DFT results

compound, space group, system, functional, defect formation energy [eV]
Ga5AlP3As3, Pm, "neutral F interstitial, 24-atom cell, from the pure elements", r²SCAN, -2.0
Hf2ZrSe6 (hafnium zirconium selenide), No. 164, "neutral hafnium on the zirconium site, vs. pure elements, 36 atoms/cell", PBE+D3(BJ), 0.1